With HSE06, we obtain for a Sb atom occupying a N lattice site in 2H-AlN (charge +2, spin 1, about Cs symmetry, nucleus: Sb with 4 Al at 2.44 to 2.56 Å, part of the defect and with the most spin) a f component of the site's PAW-sphere spin magnetisation of 0.001 electrons.